First-principles data

[r2SCAN+SOC] LaCuBi2 in P4/nmm: calculated band gap = 0.00 eV
[GGA-PBEsol] ScHfN in P3m1: mean atomic volume = 15.4 Å³ per atom
[LDA] As4Se4IBr3 in Cm: directionally averaged hole effective mass (harmonic mean) = 1.158 m_0
[HSE] Cd5SSe2Te2 in R3m: calculated band gap = 1.01 eV